Computed values

We ran HSE on CdZn4Se4Te (No. 160) (+2% equibiaxial strain in (0001), other strain components zero) and found that its nearest-neighbor distance averaged over all atoms is 2.532 Å, its minimum first-shell distance around Se is 2.483 Å and its first-shell Se bond distance (max.) is 2.657 Å.
We ran r²SCAN on BaScAgSe3 (No. 11) (+1.6% equibiaxial strain in (001), other strain components zero) and found that its nearest-neighbor distance averaged over all atoms is 2.780 Å, its minimum first-shell distance around Ba is 3.307 Å and its first-shell Ba bond distance (max.) is 3.451 Å.